1. Ti-alloyed polar Pca2₁ ZrO₂ with Ti on 6.25% of cation sites, (111) film at +3% biaxial strain, one quasi-random Zr30Ti2O64 cell: r²SCAN+rVV10 (remark: the polar phase is strongly distorted) mean Z* of Ti 5.36 e, mean Z* of Zr 5.40 e, mean Z* of O -2.70 e
2. monoclinic (P21/c) HfO2 with Ti on 3.12% of the cation sites, stress-free, one quasi-random Hf31TiO64 cell: r²SCAN+rVV10 mean Z* of Ti 5.08 e, mean Z* of Hf 5.15 e, mean Z* of O -2.57 e
3. Ti-alloyed polar Pca2₁ ZrO₂ with Ti on 3.12% of cation sites, stress-free, one quasi-random Zr31TiO64 cell: r²SCAN+rVV10 mean Z* of Ti 5.28 e, mean Z* of Zr 5.39 e, mean Z* of O -2.69 e
4. tetragonal (P42/nmc) Hf0.5Zr0.5O2 with Ti on 6.25% of the cation sites, clamped to the polar phase's (001) plane at 0% biaxial strain, in its own lowest orientation, one quasi-random Hf15Zr15Ti2O64 cell: r²SCAN+rVV10 (remark: the tetragonal cell is distorted, and is tetragonal only on average) mean Z* of Ti 5.17 e, mean Z* of Hf 5.31 e, mean Z* of Zr 5.39 e, mean Z* of O -2.67 e
5. Ti-doped tetragonal ZrO₂ (P42/nmc) with 12.5% of the cation sites substituted, clamped to the polar phase's (111) plane at +2% biaxial strain, in its own lowest orientation, one quasi-random Zr28Ti4O64 cell: r²SCAN+rVV10 (remark: the tetragonal cell is distorted, and is tetragonal only on average) mean Z* of Ti 5.28 e, mean Z* of Zr 5.43 e, mean Z* of O -2.70 e
6. tetragonal (P42/nmc) Hf0.5Zr0.5O2 with Ti on 37.5% of the cation sites, stress-free, one quasi-random Ti12Hf10Zr10O64 cell: r²SCAN+rVV10 (remark: the tetragonal cell is distorted, and is tetragonal only on average) mean Z* of Ti 5.45 e, mean Z* of Hf 5.42 e, mean Z* of Zr 5.52 e, mean Z* of O -2.73 e
7. Ti-doped tetragonal HfO₂ (P42/nmc) with 12.5% of the cation sites substituted, clamped to the polar phase's (001) plane at 0% biaxial strain, in its own lowest orientation, one quasi-random Hf28Ti4O64 cell: r²SCAN+rVV10 (remark: the tetragonal cell is distorted, and is tetragonal only on average) mean Z* of Ti 5.22 e, mean Z* of Hf 5.28 e, mean Z* of O -2.64 e
8. polar orthorhombic (Pca21) HfO2 with Ti on 6.25% of the cation sites, (111) film at +3% biaxial strain, one quasi-random Hf30Ti2O64 cell: r²SCAN+rVV10 mean Z* of Ti 5.25 e, mean Z* of Hf 5.23 e, mean Z* of O -2.62 e